DFT results

ZrY₂As₃(110) (I4/mmm), 11.3 Å film
functional: r2SCAN+D3(BJ)
vacuum work function: 3.50 eV

Al₂GaFe₃(110) (P4/mmm), 8.1 Å film
functional: PBEsol
vacuum work function: 4.65 eV

Ag₂Au₂La(100) (I4/mmm), 6.0 Å film
functional: HISS
vacuum work function: 3.50 eV

W₂VSi₆(001) (C222), 12.9 Å film
functional: HSE06
vacuum work function: 4.32 eV

Ga₂MoTa₃C₂(112̄0) (P3m1), 6.2 Å film
functional: vdW-DF3-opt1
vacuum work function: 4.09 eV

Ta2NbP3, (10-10) film, about 10 Å thick ({11-20} on the underlying hexagonal axes), with Mo for the outermost Ta
functional: r2SCAN
vacuum work function: 4.25 eV

InSb, film, in (110) orientation,, about 8 Å thick, with N for the outermost Sb
functional: HISS
remark: doubtful: this k-mesh is coarse for a metal
vacuum work function: 4.41 eV

NbRhPt3, (001) film, about 8 Å thick ({110} on the underlying tetragonal axes), with Ta for the outermost Nb
functional: HSEsol
vacuum work function: 5.08 eV

Al₂PtIrMg₄(112̄0) (P6̄m2), 10.8 Å film
functional: r2SCAN+SOC
vacuum work function: 4.20 eV

Ba, film, in (0001) orientation,, about 14 Å thick
functional: MS-PBEl
vacuum work function: 2.27 eV

RuNi4Al5 (P4/mmm), (110) surface, 6.2 Å film
functional: PBEsol
vacuum work function: 4.81 eV

Ga2PSb, (010) film, about 7 Å thick ({11-20} on the underlying hexagonal axes)
functional: r2SCAN
vacuum work function: 4.64 eV